Formula, Theory, Remark, Result
Pb(111)–BaO-terminated BaZrO3(001) (cubic perovskite structure) interface, r2SCAN+rVV10, this method failed a lab check: a work of adhesion's change between two substrates, separation work 0.49 J/m^2; work of adhesion (capped at twice the metal surface energy) 0.49 J/m^2; contact angle 87 deg
Pd(001) on TiO2(001) (anatase structure), r2SCAN+rVV10, this method failed a lab check: a work of adhesion's change between two substrates, separation work 1.44 J/m^2; work of adhesion (capped at twice the metal surface energy) 1.44 J/m^2; contact angle 108 deg
C2/m CuAl(11-2) on I-42d CuInTe2(110), r2SCAN+rVV10, this method failed a lab check: work of separation, ideal work of separation (W_sep) 1.19 J/m^2
Si(110) with an Y2C(0001) overlayer, r2SCAN+rVV10, this method failed a lab check: work of separation, ideal work of separation (W_sep) 3.32 J/m^2
MgCN2(01-12) with a La2O2Se(01-11) overlayer, r2SCAN+rVV10, -, ideal work of separation (W_sep) 0.61 J/m^2; minimum interfacial distance 2.04 Å; interface dipole barrier -0.14 eV
SrCN2(01-12) with a SrTiO3(110) overlayer, r2SCAN+rVV10, -, ideal work of separation (W_sep) 1.31 J/m^2; minimum interfacial distance 2.21 Å; interface dipole barrier 1.48 eV
BaSiN2(010) with a Sn(100) overlayer, r2SCAN+rVV10, this method failed a lab check: work of separation, ideal work of separation (W_sep) 0.58 J/m^2
Mn3Ga(001) with a PtSe2(0001) overlayer, r2SCAN+rVV10, -, ideal work of separation (W_sep) 1.57 J/m^2; minimum interfacial distance 2.42 Å; contact potential difference Φ(film) − Φ(substrate) 0.67 eV
Nb2B3(010) with an Ag(100) overlayer, r2SCAN+rVV10, -, ideal work of separation (W_sep) 2.56 J/m^2; minimum interfacial distance 2.74 Å; contact potential difference Φ(film) − Φ(substrate) 0.19 eV
R-3m Sb(0001) on P21 HfZrO4(001) [ferroelectric hafnia (100)], r2SCAN+rVV10, this method failed a lab check: work of separation, ideal work of separation (W_sep) 0.39 J/m^2
Fm-3m Ag(100) on Fm-3m LaTe(100), r2SCAN+rVV10, -, ideal work of separation (W_sep) 1.23 J/m^2; minimum interfacial distance 2.91 Å; contact potential difference Φ(film) − Φ(substrate) 1.54 eV
Nb5Te4(110) with a TaO2(110) overlayer, r2SCAN+rVV10, -, ideal work of separation (W_sep) 0.72 J/m^2; minimum interfacial distance 2.16 Å; contact potential difference Φ(film) − Φ(substrate) -0.58 eV
Pm-3m KHgF3(110) on Fm-3m ZrO2(110), r2SCAN+rVV10, -, ideal work of separation (W_sep) 1.82 J/m^2; minimum interfacial distance 2.03 Å; interface dipole barrier 1.06 eV
zinc-blende BN(110) with a cubic TaN(100) overlayer, r2SCAN+rVV10, this method failed a lab check: work of separation, ideal work of separation (W_sep) 1.74 J/m^2
Im-3m Cr(100) on P63/mmc K3P(0001), r2SCAN+rVV10, this method failed a lab check: work of separation, ideal work of separation (W_sep) 0.46 J/m^2
InSe(0001) [P6_3/mmc] with a Mg3NF3(100) overlayer, r2SCAN+rVV10, -, ideal work of separation (W_sep) 0.29 J/m^2; minimum interfacial distance 3.17 Å; interface dipole barrier -0.33 eV